amorphous Ga-Zn oxide (Ga:Zn = 1:2), Zn atom (bonded to 4 O; 3.65 Å from the defect) at an O vacancy (charge +2; the missing O was bonded to 1 Ga and 2 Zn; nearest metals Ga at 1.9 Å, Zn at 2.6 Å, Zn at 3.0 Å, Ga at 3.0 Å and Zn at 3.6 Å) by HSE06 on r2SCAN geometries (remark: such values missed their lab check; a learned potential made the glass) => ⁶⁷Zn NMR quadrupolar coupling parameter C_Q -18.3 MHz
amorphous Ga-Zn oxide (Ga:Zn = 1:5), Zn atom (bonded to 4 O; 2.74 Å from the defect) at an O vacancy holding one H (charge +1; as H on metal; the missing O was bonded to 4 Zn; nearest metals Zn at 1.8 Å, Zn at 1.9 Å, Zn at 2.6 Å, Zn at 2.7 Å and Zn at 3.1 Å) by LAK on r2SCAN geometries (remark: such values missed their lab check; a learned potential made the glass; the sign means little, as η is near 1) => ⁶⁷Zn NMR quadrupolar coupling parameter C_Q -25.2 MHz
amorphous In-Ga-Zn-O (In:Ga:Zn = 1:3:6), Zn atom (bonded to 4 O; 3.72 Å from the defect) at an O vacancy holding one H (charge -1; as H on metal; the missing O was bonded to 1 Ga and 3 Zn; nearest metals Zn at 1.5 Å, Ga at 1.7 Å, Zn at 2.0 Å, Zn at 2.3 Å and Ga at 3.5 Å) by DFT (r2SCAN) (remark: such values missed their lab check; a learned potential made the glass; metals trap two of the electrons, and in HSE06 such forms are almost never as stable as charge +1) => ⁶⁷Zn NMR quadrupolar coupling parameter C_Q 25.3 MHz, asymmetry parameter of the nuclear quadrupole interaction 0.24
amorphous In-Ga-Zn-O (In:Ga:Zn = 5:1:6), Zn atom (bonded to 4 O; 2.35 Å from the defect) at interstitial H (charge -1; as a hydroxyl; nearest metals Zn at 2.3 Å, Zn at 2.4 Å, Zn at 2.5 Å, In at 2.9 Å and Zn at 2.9 Å) by LAK on r2SCAN geometries (remark: such values missed their lab check; a learned potential made the glass; it may ionize in a larger cell; metals trap two of the electrons, and in HSE06 such forms are almost never as stable as charge +1; includes a lasting rearrangement of the glass) => ⁶⁷Zn NMR quadrupolar coupling parameter C_Q 29.5 MHz
amorphous indium-zinc oxide (1:5 In:Zn), Zn atom (bonded to 4 O; 3.27 Å from the defect) at an O vacancy (charge 0; the missing O was bonded to 4 Zn; nearest metals Zn at 1.7 Å, Zn at 1.8 Å, Zn at 1.9 Å, Zn at 2.1 Å and Zn at 3.2 Å) by LAK on r2SCAN geometries (remark: such values missed their lab check; a learned potential made the glass; it may ionize in a larger cell) => ⁶⁷Zn NMR quadrupolar coupling parameter C_Q 30.4 MHz
amorphous gallium-zinc oxide (1:1 Ga:Zn), Zn atom (bonded to 4 O; 3.02 Å from the defect) at interstitial H (charge -1; as H on metal; nearest metals Zn at 1.6 Å, Ga at 2.1 Å, Ga at 2.4 Å, Zn at 3.0 Å and Zn at 3.1 Å) by LAK on r2SCAN geometries (remark: such values missed their lab check; a learned potential made the glass; usually not the lowest form at this charge) => ⁶⁷Zn NMR quadrupolar coupling parameter C_Q 25.5 MHz
amorphous indium-zinc oxide (1:3 In:Zn), Zn atom (bonded to 4 O; 2.35 Å from the defect) at interstitial H (charge +1; as a hydroxyl; nearest metals Zn at 2.4 Å, Zn at 2.4 Å, Zn at 2.6 Å, Zn at 2.6 Å and In at 2.6 Å) by DFT (r2SCAN) (remark: such values missed their lab check; a learned potential made the glass) => ⁶⁷Zn NMR quadrupolar coupling parameter C_Q -18.4 MHz, asymmetry parameter of the nuclear quadrupole interaction 0.40
amorphous Ga-Zn oxide (Ga:Zn = 2:1), Zn atom (with a share of the trapped electrons; neighbours O at 2.03, 2.06 and 2.44 Å; nearest metal Ga at 2.43 Å; 1.74 Å from the defect) at an O vacancy (charge 0; the missing O was bonded to 2 Ga and 1 Zn; nearest metals Ga at 1.7 Å, Zn at 1.7 Å, Ga at 2.4 Å, Ga at 3.2 Å and Ga at 3.5 Å) by HSE06 on r2SCAN geometries (remark: such values missed their lab check; a learned potential made the glass; the sign means little, as η is near 1) => ⁶⁷Zn NMR quadrupolar coupling parameter C_Q -21.3 MHz, asymmetry parameter of the nuclear quadrupole interaction 0.98
amorphous In-Ga-Zn-O (In:Ga:Zn = 1:1:2), Zn atom (bonded to 4 O at 1.94 to 2.20 Å), pristine, quenched model 7 by r2SCAN with semicore states (remark: such values missed their lab check; a learned potential made the glass) => ⁶⁷Zn NMR quadrupolar coupling parameter C_Q 31.4 MHz
amorphous indium-zinc oxide (1:2 In:Zn), Zn atom (bonded to 4 O; 3.25 Å from the defect) at an O vacancy (charge 0; the missing O was bonded to 2 In and 1 Zn; nearest metals In at 1.6 Å, Zn at 1.6 Å, In at 2.1 Å, Zn at 2.9 Å and Zn at 3.2 Å) by LAK on r2SCAN geometries (remark: such values missed their lab check; a learned potential made the glass) => ⁶⁷Zn NMR quadrupolar coupling parameter C_Q -21.1 MHz
amorphous In-Ga-Zn oxide (In:Ga:Zn = 10:1:1), Zn atom (neighbours O at 1.93, 1.93, 1.96 and 2.08 Å; nearest metal In at 2.95 Å; 2.21 Å from the defect) at an O vacancy (charge +2; the missing O was bonded to 3 In and 1 Zn; nearest metals In at 2.0 Å, Zn at 2.2 Å, In at 2.2 Å, In at 2.9 Å and Zn at 3.1 Å) by LAK on r2SCAN geometries (remark: such values missed their lab check; a learned potential made the glass; includes a lasting rearrangement of the glass) => ⁶⁷Zn NMR quadrupolar coupling parameter C_Q 22.4 MHz, asymmetry parameter of the nuclear quadrupole interaction 0.64
amorphous In-Ga-Zn-O (In:Ga:Zn = 2:1:3), Zn atom (bonded to 5 O; 2.06 Å from the defect) at an O vacancy (charge +2; the missing O was bonded to 1 In and 3 Zn; nearest metals Zn at 1.9 Å, Zn at 2.1 Å, In at 2.5 Å, Zn at 2.6 Å and Zn at 3.1 Å) by DFT (r2SCAN) (remark: such values missed their lab check; a learned potential made the glass) => ⁶⁷Zn NMR quadrupolar coupling parameter C_Q 11.5 MHz, asymmetry parameter of the nuclear quadrupole interaction 0.68